Simulation summary

Formula & Space group & System & Theory & Surface energy σ [J/m²] \\
\hline
Sm4Re3Al5 & Amm2 & (013) surface & DFT-r2SCAN & 1.59 \\